First-principles data

| Crystal | Symmetry | Case | Theory | Result |
|---|---|---|---|---|
| triclinic Gd₃BiO₇ | #2 | (001)-oriented surface, a half layer of Bi termination above 2 O | r²SCAN | occupied surface-state level above the bulk VBM 0.23 eV; scalar surface stress ½ Tr f (positive if tensile) -0.7 N/m |
| delta-Gd₂Si₂O₇ | #62 | (010)-oriented surface, Gd termination above 2 O | r²SCAN | occupied surface-state level above the bulk VBM 0.15 eV; lowest empty surface level below the bottom of the conduction band 1.62 eV; scalar surface stress ½ Tr f (positive if tensile) -0.4 N/m |
| monoclinic BeAlSiO₄(OH) | #14 | (001)-oriented surface, H termination above O | r²SCAN | occupied surface-state level above the bulk VBM 1.28 eV; lowest empty surface level below the bottom of the conduction band 0.74 eV; scalar surface stress ½ Tr f (positive if tensile) 1.3 N/m |
| CaF2 | Fm-3m | (331) surface, ending in F over Ca | r²SCAN | occupied surface-state level above the bulk VBM 0.15 eV; scalar surface stress ½ Tr f (positive if tensile) 1.0 N/m |
| hexagonal Al(IO₃)₃ | #173 | (112̄0)-oriented surface, O termination above IO, a half layer of O, O, 2 I, a half layer of O, O, O and O | r²SCAN | occupied surface-state level above the bulk VBM 0.77 eV; scalar surface stress ½ Tr f (positive if tensile) 0.1 N/m |
| BaCaGaF7 | P2/c | (010) surface, ending in half a plane of F over 2 F | r²SCAN | occupied surface-state level above the bulk VBM 0.33 eV; scalar surface stress ½ Tr f (positive if tensile) 0.5 N/m |
| monoclinic Fe(SeO₃)F | #14 | (100)-oriented surface, O termination above Se | r²SCAN+U | occupied surface-state level above the bulk VBM 0.62 eV; scalar surface stress ½ Tr f (positive if tensile) 0.3 N/m |
| δ-Y₂Si₂O₇ | #62 | (100)-oriented surface, 2 O termination above Si | r²SCAN | occupied surface-state level above the bulk VBM 0.83 eV; lowest empty surface level below the bottom of the conduction band 0.20 eV; scalar surface stress ½ Tr f (positive if tensile) 1.4 N/m |
| KReO4 | I41/a | (110) surface, ending in O over O | r²SCAN | occupied surface-state level above the bulk VBM 0.27 eV; scalar surface stress ½ Tr f (positive if tensile) 0.2 N/m |
| monoclinic Lu₂Ti₂O₇ | #12 | (110)-oriented surface, O termination above O and Lu | r²SCAN | occupied surface-state level above the bulk VBM 0.46 eV; scalar surface stress ½ Tr f (positive if tensile) 1.5 N/m |
| orthorhombic P₂O₅ | #43 | (010)-oriented surface, O termination above P | r²SCAN | occupied surface-state level above the bulk VBM 1.90 eV; scalar surface stress ½ Tr f (positive if tensile) 0.7 N/m |
| zircon-type YAsO₄ | - | (110)-oriented surface, 2 O termination above YAs | r²SCAN | occupied surface-state level above the bulk VBM 0.44 eV; scalar surface stress ½ Tr f (positive if tensile) 1.8 N/m |
| hexagonal KZnBe₃F₉ | #188 | (112̄0)-oriented surface, F termination above a half layer of Be₂F₄, F, Be and 4 F | r²SCAN | occupied surface-state level above the bulk VBM 1.59 eV; lowest empty surface level below the bottom of the conduction band 0.26 eV; scalar surface stress ½ Tr f (positive if tensile) 0.3 N/m |
| monoclinic Ca₂GaMoO₆ | #14 | (001)-oriented surface, a half layer of Ca₂O₂ termination above 2 O | r²SCAN+U | occupied surface-state level above the bulk VBM 0.15 eV; scalar surface stress ½ Tr f (positive if tensile) 0.0 N/m |
| triclinic CuC₅N₂H₅I | #2 | (121)-oriented surface, I termination above H and 2 H | r²SCAN+rVV10 | occupied surface-state level above the bulk VBM 0.11 eV; scalar surface stress ½ Tr f (positive if tensile) 0.0 N/m |
| orthorhombic BaLaCuO₃ | #63 | (100)-oriented surface, BaLaCuO₃ termination above BaLaCuO₃ | r²SCAN | occupied surface-state level above the bulk VBM 0.68 eV; lowest empty surface level below the bottom of the conduction band 0.53 eV; scalar surface stress ½ Tr f (positive if tensile) 0.4 N/m |